Computed values

LAK on r²SCAN geometries gives an O atom (of a hydroxyl; neighbours Ga at 1.92 Å (which has 5 O), In at 2.18 Å (5 O); H at 0.971 Å; 0.97 Å from the defect) at interstitial H (charge -1; as a hydroxyl; nearest metals Ga at 2.4 Å, In at 2.7 Å, Ga at 2.7 Å, In at 2.9 Å and Ga at 3.2 Å) in non-crystalline InGaZnO4 formed by cooling at 3 kelvin per picosecond (remark: such values missed their lab check; a learned potential made the glass; it may ionize in a larger cell; metals trap two of the electrons, and in HSE06 such forms are almost never as stable as charge +1; the sign means little, as η is near 1) a quadrupole coupling C_Q of ¹⁷O of 6.77 MHz and a field-gradient asymmetry η of 0.94.